* LuSeO3F (P21/m), (010) surface, 13.8 Å film: HSE06 CBM depth below vacuum 2.2 eV
* NbZr$_{3}$Te$_{8}$ (R$\bar{3}$m): BEEF-vdW electronic DOS in a window of about ±0.4 eV centered on the Fermi energy 0.479 states/eV per atom
* chalcopyrite CuInS2 (I-42d), Ni substituting for In, 1 in 10: r²SCAN net spin magnetic moment per cell 2.977 μ_B, largest atomic spin magnetic moment 1.346 μ_B
* FeLaSi$_{2}$ (001) surface (Cmcm), 10.0 Å thick film: HSE12s (remark: doubtful: it includes the strain energy of another functional's geometry) γ$_{surf}$ -0.2 J m-2
* NiIr$_{3}$ (100) surface (I4/mmm), 9.4 Å thick film: r²SCAN mean NN distance 2.588 Å, distance between the top and bottom atomic planes of the slab 7.384 Å, smallest interatomic separation 2.543 Å
* Co2Pd3Mn4 (C2/m): PBEsol formation enthalpy 0.1 eV/atom
* Ag$_{3}$Ba$_{5}$ (Fmmm), In substitutional on Ag (10-fold site), 1/12 substitution: HSE06 substitution energy E$_{sub}$ -0.8 eV
* BiSnAuNi (P3m1): MACE-MPA-0 (machine-learned potential) lowest zone-centre optic mode frequency (negative when imaginary) 74.52 cm-1
* Co$_{7}$Ti$_{5}$ (10$\bar{1}$0) surface (P$\bar{3}$m1), 4.1 Å thick film: PBEsol electronic DOS in a window of about ±0.2 eV centered on the Fermi energy 1.345 states/eV per atom, DOS spin polarization near E$_{F}$ -15.14 %, largest atomic spin magnetic moment 0.854 μ_B
* Hg$_{2}$Pb$_{2}$SeS$_{3}$ (P3m1): PET-MAD-S 1.6 (machine-learned potential) incompressibility 44 GPa
* Al$_{3}$Ag (010) surface (Pmmn), 8.0 Å thick film: r²SCAN electron work function 4.4 eV
* Pd9GaSn2 (I4mm), neutral Ga-on-Sn antisite (site 2 of 2), 24-atom cell, from the pure elements: N12 (remark: doubtful: it includes the strain energy of another functional's geometry) defect formation enthalpy ΔH$_{f}$ 0.1 eV
* V$_{2}$LaSi$_{2}$C (P4/mmm), Pb substitutional on Si, 1/8 substitution: PBEsol electronic DOS in a window of about ±0.4 eV centered on the Fermi energy 0.664 states/eV per atom
* FeSeS (010) surface (P2$_{1}$/c), 8.3 Å thick film: r2SCAN+rVV10 ionisation energy 5.1 eV
* Cr$_{4}$V$_{5}$ (110) surface (I4/mmm), 18.4 Å thick film: HSE06 electronic DOS in a window of about ±0.2 eV centered on the Fermi energy 0.682 states/eV per atom
* Al$_{2}$ZnY$_{8}$ (010) surface (C2/m), 7.6 Å thick film: r²SCAN mean NN distance 3.039 Å, distance between the top and bottom atomic planes of the slab 5.460 Å, smallest interatomic separation 2.892 Å
* AlIn$_{4}$P$_{2}$As$_{3}$ (010) surface (Cm), 6.3 Å thick film: HSE06 mean NN distance 2.503 Å, distance between the top and bottom atomic planes of the slab 4.836 Å, smallest interatomic separation 2.320 Å
* Au$_{3}$Lu, film with its surfaces parallel to the (100) planes, around 7 Å in thickness: MVS (remark: doubtful) electronic DOS in a window of about ±0.2 eV centered on the Fermi energy 0.374 states/eV per atom
* Bi$_{2}$Ba$_{2}$O$_{7}$ (Imma), Sr substitutional on Ba (site 2 of 2), 1/8 substitution: optB88-vdW (remark: doubtful: it includes the strain energy of another functional's geometry) substitution energy E$_{sub}$ 0.0 eV
* Mn$_{2}$TiGe (Fm$\bar{3}$m), Mg substitutional on Ti, 1/8 substitution: GAM (remark: doubtful) electronic DOS in a window of about ±0.4 eV centered on the Fermi energy 0.676 states/eV per atom, DOS spin polarization near E$_{F}$ -23.41 %, net spin magnetic moment per cell 41.62 μ_B, largest atomic spin magnetic moment 3.223 μ_B
* Y$_{3}$Ca (P$\bar{6}$m2), Hf substitutional on Y (next to 12 Y), 1/27 substitution: r2SCAN+D3(BJ)-ATM (remark: doubtful: it includes the strain energy of another functional's geometry) substitution energy E$_{sub}$ 0.5 eV
* Sb4STe5 (Pm), Bi substituting for Te (site 5 of 5), 10% Bi: r2SCAN+D3(BJ) (remark: doubtful) lattice constant c 10.46 Å, volume change per atom -0.030 %
* GaZnCuSe$_{3}$ (010) surface (Cm), 4.0 Å thick film: LDA (remark: doubtful: it includes the strain energy of another functional's geometry) γ$_{surf}$ 0.5 J m-2
* Zn$_{2}$CdS$_{2}$Te (P3m1): HSE06 calculated largest energy gap near the Fermi level 1.208 eV, calculated occupied-unoccupied gap 1.208 eV
* HfS$_{2}$ (Fd$\bar{3}$m): WC formation enthalpy -1.6 eV/atom
* Bi2Sn2KRb (P3m1, No. 156), point defect V_Bi× (site 1 of 2), supercell of 24 atoms: BLYP (remark: doubtful) net spin magnetic moment per cell 1 μ_B
* SnGe$_{11}$ (C222), neutral Ge monovacancy (site 2 of 5), tin-rich, 24 atoms/cell: revTPSS (remark: doubtful: it includes the strain energy of another functional's geometry) defect formation enthalpy ΔH$_{f}$ 2.2 eV
* WRaF$_{6}$ (R$\bar{3}$m), neutral interstitial Li, 24-atom cell, chemical potentials of the pure elements: r2SCAN+SOC defect formation enthalpy ΔH$_{f}$ -0.6 eV
* GaAl2As3 (Pmn21): HSE06 calculated E$_{g}$^dir 2.012 eV
* YGe (100) surface (Pnma), 3.9 Å thick film: HSE06 calculated E$_{gap}$ 0.0 eV; vs expt.: bulk YGe (Cmcm): band gap = 0 eV (metallic, no gap)
* CuAg3Sb4 (Cm): HSE06 electronic DOS in a window of about ±0.4 eV centered on the Fermi energy 0.337 states/eV per atom
* AlGa$_{2}$CuSr (I$\bar{4}$m2), Cd substitutional on Ga, 1/10 substitution: r²SCAN electronic DOS in a window of about ±0.4 eV centered on the Fermi energy 0.346 states/eV per atom